{"compound": "SrLa2Cu2ZnTe3Se3", "space_group": "Cm", "method": "an optimally tuned hybrid (PBE-based, with a spin-orbit correction)", "calculated optimally tuned hybrid-functional separation between the lowest direct gap and the fundamental gap [eV]": 0.50}
{"compound": "CaMgMo6S8", "space_group": "P-1, #2", "method": "r2SCAN+rVV10", "volume per atom [Å³ per atom]": 18.5}
{"compound": "Ta7Hg2C6", "space_group": "P-3m1, #164", "method": "r²SCAN", "theoretical density [g/cm3]": 14.85, "E_compound − E_competing phases [meV per atom]": 71, "E_coh [eV atom⁻¹]": 7.37, "density of states at the Fermi level [per eV per atom]": 0.35}
{"compound": "HfSnO4(111) slab", "space_group": "P2/c, #13", "method": "r²SCAN", "surface energy γ [J m-2]": 1.39}
{"compound": "Pt5Ga2Si8", "space_group": "I4/m, #87", "method": "r²SCAN", "formation enthalpy [eV atom⁻¹]": -0.52}
{"compound": "MoAuB2(0001) slab", "space_group": "P3m1, #156", "method": "r²SCAN", "surface energy γ [J m-2]": 1.36}
{"compound": "TiVO4(OH)", "space_group": "P2_1/c, #14", "system": "(100) surface plane", "method": "r2SCAN+U", "surface energy γ [J m-2]": 0.43}
{"compound": "K2ZrSnTe4", "space_group": "P2/c, #13", "method": "r2SCAN+rVV10", "formation enthalpy [eV atom⁻¹]": -1.01}